Simulation summary

[PBEsol] YIr2GeP [I4mm]: formation energy = -0.89 eV/atom
[mBEEF] Mg2Cd2Se2TeS [P1]: formation energy = -1.01 eV/atom